Simulation summary

At the r²SCAN+rVV10 level, Pa2SCl8 (space group C2/m, no. 12) shows a hole density-of-states effective mass of 9.9 m_e, a valence band effective density of states Nv at 300 K of 7.9e+20 cm^-3 and an energy offset between the first and second valence bands of 0.22 eV.
At the r²SCAN+U+rVV10 level, NiRh2F12 (space group P-1) shows a hole density-of-states effective mass of 19 m_e, a valence band effective density of states Nv at 300 K of 2.1e+21 cm^-3 and a ΔE to next VB (same spin) of 0.00 eV.
At the r²SCAN+rVV10 level, V2Te3 (space group C2/m, no. 12) shows a hole density-of-states effective mass of 1.5 m_e, a valence band effective density of states Nv at 300 K of 4.4e+19 cm^-3 and a ΔE to next VB (same spin) of 0.09 eV.
According to r²SCAN+rVV10, Na2CaP2S6·8H2O (space group C2/c, no. 15) has a hole density-of-states effective mass of 6.8 m_e, a valence band effective density of states Nv at 300 K of 4.4e+20 cm^-3 and an energy offset between the first and second valence bands of 0.00 eV.
According to r²SCAN+rVV10, AuGaI3Br (space group P1) has a hole density-of-states effective mass of 3.4 m_e, a valence band effective density of states Nv at 300 K of 1.6e+20 cm^-3 and an energy offset between the first and second valence bands of 0.43 eV.
According to r²SCAN+rVV10, ZrSn2F8 (space group C2/m) has a hole density-of-states effective mass of 5.7 m_e, a valence band effective density of states Nv at 300 K of 3.5e+20 cm^-3 and an energy offset between the first and second valence bands of 0.01 eV.
According to r²SCAN+rVV10, ZrSiTe4 (space group Cmc21) has a hole density-of-states effective mass of 0.59 m_e, a valence band effective density of states Nv at 300 K of 1.1e+19 cm^-3 and an energy offset between the first and second valence bands of 0.17 eV.
According to r²SCAN+rVV10, GaSF (space group Pmn2_1, no. 31) has a hole density-of-states effective mass of 6.7 m_e, a valence band effective density of states Nv at 300 K of 4.4e+20 cm^-3 and an energy offset between the first and second valence bands of 0.10 eV.
According to r²SCAN+rVV10, CdSn2S3 (space group Imm2, no. 44) has a hole density-of-states effective mass of 1.2 m_e, a valence band effective density of states Nv at 300 K of 3.3e+19 cm^-3 and an energy offset between the first and second valence bands of 0.00 eV.
According to r²SCAN+rVV10, La2CdCl8 (space group C2/m) has a hole density-of-states effective mass of 9.9 m_e, a valence band effective density of states Nv at 300 K of 7.8e+20 cm^-3 and an energy offset between the first and second valence bands of 0.15 eV.
At the r²SCAN+rVV10 level, AgSnBr3 (space group P2_1/m, no. 11) shows a hole density-of-states effective mass of 4.1 m_e, a valence band effective density of states Nv at 300 K of 2.1e+20 cm^-3 and an energy offset between the first and second valence bands of 0.00 eV.
At the r²SCAN+rVV10 level, Pt2SnS6 (space group C2/m, no. 12) shows a hole density-of-states effective mass of 3.5 m_e, a valence band effective density of states Nv at 300 K of 1.6e+20 cm^-3 and an energy offset between the first and second valence bands of 0.16 eV.